Computed values

Compound, Symmetry, Method, Volume [Å³/atom]
Zr6ZnSb2, P-62m, r2SCAN, 22
V13Pd3, Amm2, r2SCAN, 14
CuAuSb2, Amm2, r2SCAN, 23
Ga6RhCa, "P4/mmm, No. 123", r2SCAN, 18
FeMg2O3, "P-1, No. 2", r2SCAN+U, 10
PaK2Sb2Se6, "C2/m, No. 12", r2SCAN+rVV10, 32
LiRb3Si4, "Pnma, No. 62", r2SCAN, 31
W2Y2C3, "C2/m, No. 12", r2SCAN, 15
Ta4Ca5O15, "P-3m1, No. 164", r2SCAN, 13
TlHgInF2, P21/m, r2SCAN+rVV10, 22
Sr5LaTe6, C2/m, r2SCAN+rVV10, 36
SnZn2Ba5, "I4/mcm, No. 140", r2SCAN, 42